DFT results

With MACE-MPA-0 (machine-learned potential), we obtain for Al6Cu2PtRu (space group P3m1, trigonal) a formation enthalpy of -0.53 eV per atom.

With vdW-DF-cx, we obtain for indium germanate (In$_2$Ge$_2$O$_7$) (space group P4$_3$2$_1$2) (remark: doubtful: it includes the strain energy of another functional's geometry) a formation enthalpy of -1.67 eV per atom.

With BEEF-vdW, we obtain for Cu7Ru (space group Fm-3m) (remark: doubtful: it includes the strain energy of another functional's geometry) a formation enthalpy of 0.17 eV per atom.

Calculations on Cu$_3$Ag$_3$Sn$_2$Bi$_2$ intermetallic (space group Pm) with r²SCAN yield a formation enthalpy of 0.15 eV per atom.

With HSE, we obtain for the zirconium titanium vanadium germanide Zr$_3$TiV$_2$Ge$_4$ (space group Amm2) a formation enthalpy of -0.72 eV per atom.

Calculations on AgAs2Cs4Cu (space group C2/m, monoclinic) with r²SCAN yield a formation enthalpy of -0.46 eV per atom.

With PET-OMat-S (machine-learned potential), we obtain for Dy$_4$SiSe$_3$ (space group I4/mmm) a formation enthalpy of -1.58 eV per atom.

Calculations on CdSn4S2Te3 (space group I4/mmm) with GGA-PBEsol yield a formation enthalpy of -0.30 eV per atom.

With GGA-PBEsol, we obtain for ordered Mg$_{0.5}$Cd$_{0.5}$Se (space group P4/mmm) a formation enthalpy of -0.85 eV per atom.

With PET-OMAD-S (machine-learned potential), we obtain for the barium zinc phosphide Ba$_2$ZnP$_2$ (space group Cmc2$_1$) a formation enthalpy of -0.89 eV per atom.

With r²SCAN, we obtain for RhAgCuAl5 (space group P3m1) a formation enthalpy of -0.33 eV per atom.

Calculations on Pt$_5$Cd intermetallic (space group Cmmm) with r²SCAN yield a formation enthalpy of -0.16 eV per atom.

With SevenNet-0 (machine-learned potential), we obtain for cadmium tin phosphide (CdSnP$_2$) (space group Amm2) a formation enthalpy of -0.07 eV per atom. As measured, CdSnP2 (I-42d) has a formation enthalpy of -89.8 kJ/mol.

With HSE, we obtain for Ba2Cu2PAs (space group P-6m2) (remark: doubtful: it includes the strain energy of another functional's geometry) a formation enthalpy of -0.90 eV per atom.

With GGA-PBEsol, we obtain for BaYO6I (space group P312) a formation enthalpy of -2.07 eV per atom.

Calculations on the hafnium platinum selenide HfPt$_2$Se$_6$ (space group C2/m) with HSE (remark: doubtful: it includes the strain energy of another functional's geometry) yield a formation enthalpy of -0.80 eV per atom.

Calculations on TiNi4Zn2Ge (space group Immm) with HSE (remark: doubtful: it includes the strain energy of another functional's geometry) yield a formation enthalpy of -0.33 eV per atom.

Calculations on the tungsten niobium aluminum nitride W$_3$NbAl$_2$N$_2$ (space group P3m1) with RPA@r2SCAN yield a formation enthalpy of -0.19 eV per atom.

Calculations on the yttrium rhodium boride YRh$_3$B$_2$ (space group P6/mmm) with HSE yield a formation enthalpy of -0.92 eV per atom.

Calculations on the zirconium tantalum chromium carbide ZrTaCrC (space group P-6m2) with PET-OMat-S (machine-learned potential) yield a formation enthalpy of -0.07 eV per atom.

With SevenNet-0 (machine-learned potential), we obtain for Ir$_5$Co intermetallic (space group Cmmm) a formation enthalpy of 0.03 eV per atom.

With r²SCAN, we obtain for Ca$_5$Au$_4$Al intermetallic (space group P4/mmm) a formation enthalpy of -0.69 eV per atom.

With N12, we obtain for Ge$_3$SSe$_2$Te$_3$ (space group P3m1) (remark: doubtful: it includes the strain energy of another functional's geometry) a formation enthalpy of -0.01 eV per atom.

With GGA-PBEsol, we obtain for Ti$_2$Mn$_2$Ni$_2$GaAl (space group P-4m2) a formation enthalpy of -0.42 eV per atom.